Computed values

We ran r2SCAN+rVV10 on a surface O atom (bonded to H and 2 Al, and to Al of the adsorbate; donating 2 H bonds to O; 0.1 Å above the adsorbate-free surface's top heavy atom) beside intact adsorbed AlMe2(OiPr) on hydroxyl-terminated α-Al$_2$O$_3$(0001) at a bridging OH coverage of 15.3 nm⁻² (coverage 0.73 per nm²) and found that its bond distance R(O–H) is 0.99 Å, its shortest O–Al bond length is 1.91 Å, its length of the longest oxygen–aluminum bond is 2.14 Å, its d(O–Al_ads) is 1.91 Å and its shortest donated H-bond distance d(H···O) is 1.97 Å.

We ran r2SCAN+rVV10 on an O atom (in Cl3HHfLaO2; bonded to H and La; accepting an H bond from O) of the adsorbed product of the step La-O-H* + HfCl4 → La-O-HfCl3* + HCl (earlier: LaCp3 binds at O-H and loses Cp as CpH, then H2O replaces the grafted group's Cp with OH, releasing CpH (twice)) on α-cristobalite SiO$_2$(101) with 4.9 Q³ silanols/nm² (coverage 0.61 per nm²) (remark: the product may have lower forms) and found that its bond distance R(O–H) is 0.96 Å, its bond distance R(O–La) is 2.24 Å, its H···A contact length of the accepted hydrogen bond (D = O) is 1.71 Å and its vertical distance above the highest heavy atom of the adsorbate-free surface is 2.1 Å.

When a surface O atom (bonded to H and 2 Hf; 0.3 Å below the adsorbate-free surface's top heavy atom) beside intact adsorbed aniline on hydroxylated monoclinic HfO2(-111), with 2.3 terminal OH and 2.3 bridging OH per nm² (coverage 0.76 per nm²) is calculated with r2SCAN+rVV10, the bond distance R(O–H) is 0.96 Å, the shortest O–Hf bond length is 2.21 Å and the length of the longest oxygen–hafnium bond is 2.31 Å.